First-principles data

cubic rocksalt (B1) GaN with zinc and silicon substituting 8.33% and 8.33% of the cations, respectively, stress-free, one quasi-random Ga40Zn4Si4N48 cell / DFT-PBEsol (remark: the same calculation in r2SCAN+rVV10 missed its lab check) / relative energy with respect to the wurtzite phase 798.7 meV per formula unit